DFT results

formula; case; method; remark; A_iso(¹⁷⁷Hf) [MHz]; ¹⁷⁷Hf anisotropic hyperfine parameter b (A∥ = a + 2b) [MHz]
monoclinic HfO2; defect pair of Si substituting for Hf and Zr substituting for Hf, charge -1, spin 1/2, about C1 symmetry, nucleus: Hf with 7 O at 2.03 to 2.24 Å, 3.46 Å from the atom with the most spin; DD-PBE0 on HSE06 geometries; the isotropic part lacks core polarization; 15.5; 0.97